We ran DFT-r2SCAN on Al6Sr2O11 (space group Pnnm) and found that its mean Bader basin volume (Sr) is 17.4 Å³, its mean Bader basin volume (Al) is 3.4 Å³ and its mean Bader basin volume (O) is 15.5 Å³. When La4GeS3 (space group R-3m) is calculated with r²SCAN+rVV10, the wavelength (dip in reflectance) is 660 nm and the reflectance (dip in reflectance) is 23 %. When C28H28N4O2S2 (space group P-1) is calculated with r²SCAN+rVV10, the distance to the next valence band is 0.01 eV. We ran r²SCAN shifted to the HSE06 gap on LiTaFeGe (space group F-43m) and found that its direct absorption at 589 nm is 0.00 per μm and its efficiency of an ideal solar cell 0.5 μm thick by direct absorption is 10.8 %. We ran DFT-r2SCAN on Sc3Hf2TaN6 (space group C2/m) and found that its permittivity at 633 nm (ε1) is -9.2 and its permittivity at 633 nm (ε2) is 2.6. When Ir4RhNi (space group P4/mmm) is calculated with DFT-r2SCAN (remark: metallic, and in good metals electrons carry most of the heat), the bulk over shear modulus is 1.70, the longitudinal sound speed is 5.58 km/s, the transverse sound speed is 3.20 km/s, the mean sound speed is 3.56 km/s, the Debye temperature is 444 K and the minimum lattice thermal conductivity is 1.2 W/(m K). When CuMoTeO6 (space group P21212) is calculated with r²SCAN+U+rVV10, the other spins edge below the valence band top is 0.21 eV and the other spins edge above the conduction band bottom is 0.90 eV. We ran DFT-r2SCAN on GaZn3Ba4 (space group Pmm2) and found that its states at the Fermi level is 0.65 per eV per atom.